Task: estimate the DFT-LDA result for LaYCu2O4 (P-3m1).
Answer: mean electron mass 0.83 electron masses

Task: estimate the r2SCAN meta-GGA result for In2GaBNP3 (P1) (+2% biaxial strain in the (010) plane).
Answer: mean electron mass 0.13 electron masses